Calculated properties

## Ba2Pd4AgIn3 (P-4m2)
r2SCAN results
unscreened plasma energy of free electrons: 4.19 eV
least unscreened plasma energy over polarisations: 3.11 eV
lowest plasmon: 9.24 eV
plasmonic quality −ε1/ε2 at 633 nm: 0.78
sunlight absorbed by an opaque piece: 36 %
daylight through a 10 nm film: 43 %

## Hf3RuZn2 (P4/mmm)
r2SCAN results
states at the Fermi level: 0.22 per eV per atom

## Li3Ni2F7 (Cmc2_1)
r2SCAN+U results
net moment: 0.00 μB/atom

## Ba3Mg (P4/mmm)
r2SCAN results
resistivity times mean free path along worst axis: 40.8 ×10⁻¹⁶ Ω m²
spin polarisation of current: -9 %

## Sr3Au4Al2 (C2/m)
r2SCAN results
bulk modulus: 52 GPa

## RbKGeSe3 (P-1)
r2SCAN+rVV10 results
quadrupole coupling size (K): 1.22 MHz
highest NQR line (K): 0.638 MHz
field gradient Vzz (Ge): -7.76 ×10²¹ V/m²
field gradient's asymmetry (Ge): 0.86
quadrupole coupling size (Ge): 36.8 MHz
highest NQR line (Ge): 5.74 MHz

## Li4Y3InS8 (R-3m)
r2SCAN shifted to the HSE06 gap results
refractive index at 589 nm (across c): 2.58
refractive index at 589 nm (along c): 2.47

## LaPtTe (C2/m)
r2SCAN+rVV10 results
states at the Fermi level per eV per atom of its element (La 5d): 0.044
states at the Fermi level per eV per atom of its element (La 4f): 0.010
states at the Fermi level per eV per atom of its element (Pt 5d): 0.023
states at the Fermi level per eV per atom of its element (Te 5s): 0.00
states at the Fermi level per eV per atom of its element (Te 5p): 0.022

## CaRhIn4 (Pmma)
r2SCAN results
resistivity times mean free path along worst axis: 41.9 ×10⁻¹⁶ Ω m²

## TiPd15Sn4 (P4/mmm)
r2SCAN results
field gradient Vzz (Ti): 0.61 ×10²¹ V/m²
field gradient's asymmetry (Ti): 0.00
quadrupole coupling size (Ti): 3.62 MHz
highest NQR line (Ti): 0.776 MHz

## Mg6Pt5Au (Cmmm)
r2SCAN results
states at the Fermi level: 0.22 per eV per atom

## CdI2-type CoO2
r2SCAN with spin–orbit coupling results
orbital moments (spins along [0.50 1 −0.22], Co): 0.070 μB
orbital moments (spins along [0.50 1 −0.22], O): 0.003 μB
orbital moments (spins along [0.35 0.70 1], Co): 0.009 μB
orbital moments (spins along [0.35 0.70 1], O): 0.001 μB

## K2TlHgBr5 (Cmc2_1)
r2SCAN+rVV10 results
band centre from the valence band top (filled shells, Hg 5d): -5.93 eV
electrons per atom (filled shells, Br 4p): 5.6
band centre from the valence band top (filled shells, Br 4p): -1.72 eV

## SrFe3Ge2 (P6_3/mmc)
r2SCAN results
net moment: 0.00 μB/atom

## In2SnTe (I-42d)
r2SCAN+rVV10 results
field gradient Vzz (Te): 1.41 ×10²¹ V/m²
field gradient's asymmetry (Te): 0.00

## manganotantalite (MnTa2O6)
r2SCAN+U results
mean electron mass: 2.20 m_e

## Tl2LaNpSe4 (P2/m)
r2SCAN+rVV10 shifted to the HSE06 gap results
calculated onset above band gap: 0.04 eV
onset of direct absorption at 10 per μm: 2.61 eV
direct absorption at 589 nm: 7.1 per μm
efficiency of an ideal solar cell 0.5 μm thick by direct absorption: 21.3 %

## Sc4Au3Zn (R-3m)
r2SCAN results
width of hyperbolic range: 0.00 eV
mean interband ε2 from 800 to 2500 nm: 27

## Ti3GaN (P4/mbm)
r2SCAN results
magnetisation: 0.066 T
spin polarisation at Fermi level: 9 %

## Ti2V2Ir (I4/mmm)
r2SCAN results
plasma frequency: 3.23 eV
rms Fermi velocity: 2.75 ×10⁵ m/s
resistivity times mean free path: 14.3 ×10⁻¹⁶ Ω m²
lowest plasma frequency: 2.07 eV
highest plasma frequency: 3.67 eV
resistivity times mean free path along best axis: 11.1 ×10⁻¹⁶ Ω m²

## Sr9Pb3N2 (P-3m1)
r2SCAN results
nearest neighbours (Sr–N): 2.48 Å
nearest neighbours (Sr–Pb): 3.72 Å

## CsPaTeO6 (Imma)
r2SCAN results
elastic constant (C11): 200 GPa
elastic constant (C12): 44.4 GPa
elastic constant (C13): 73.4 GPa
elastic constant (C22): 163 GPa
elastic constant (C23): 57.9 GPa
elastic constant (C33): 154 GPa

## La6Pt3Ge (P2_1/m)
r2SCAN results
states at the Fermi level per eV per atom of its element (La 5d): 1.07
states at the Fermi level per eV per atom of its element (La 4f): 0.11
states at the Fermi level per eV per atom of its element (Pt 5d): 0.10
states at the Fermi level per eV per atom of its element (Ge 4s): 0.022
states at the Fermi level per eV per atom of its element (Ge 4p): 0.32

## Y10NiCd3 (P6_3/mmc)
r2SCAN results
field gradient Vzz (Ni): 10.3 ×10²¹ V/m²
field gradient's asymmetry (Ni): 0.00
quadrupole coupling size (Ni): 40.2 MHz
highest NQR line (Ni): 20.1 MHz
field gradient Vzz (Cd): 5.86 ×10²¹ V/m²
field gradient's asymmetry (Cd): 0.32

## WMo3Te4Se4 (P3m1)
r2SCAN+rVV10 results
bulk modulus: 45 GPa

## Cs6Au2OBr2 (C2/m)
r2SCAN+rVV10 results
mean Bader charge (Cs): 0.78 e
mean Bader charge (Au): -0.80 e
mean Bader charge (O): -1.45 e
mean Bader charge (Br): -0.82 e

## Sr2Ir2Cu (Immm)
r2SCAN results
colour CIELAB (L*): 73
colour CIELAB (a*): -2
colour CIELAB (b*): -1
colour CIELAB (C*): 2

## Ti5Mn4Co (P4/mmm)
r2SCAN results
volume: 13.4 Å³/atom

## MnTi2Te6 (P-3m1)
r2SCAN with spin–orbit coupling results
orbital moments (spins along c, Mn): 0.062 μB
orbital moments (spins along a, Mn): 0.054 μB

## Ba2MnTe3 (Cmcm)
r2SCAN+rVV10 results
remark: elastically unstable
elastic constant (C11): 57.3 GPa
elastic constant (C12): 22.2 GPa
elastic constant (C13): 10.2 GPa
elastic constant (C22): 32.3 GPa
elastic constant (C23): 15.3 GPa
elastic constant (C33): 37.6 GPa

## AcSbOSe2 (P4/nmm)
r2SCAN+rVV10 results
electrons per atom (filled shells, Ac 6d): 1.2
band centre from the valence band top (filled shells, Ac 6d): -2.92 eV
electrons per atom (filled shells, Ac 5f): 0.4
band centre from the valence band top (filled shells, Ac 5f): -2.28 eV
electrons per atom (filled shells, Sb 5s): 1.9
band centre from the valence band top (filled shells, Sb 5s): -8.84 eV

## Ca3Pd8In (R3m)
r2SCAN results
states at the Fermi level: 0.42 per eV per atom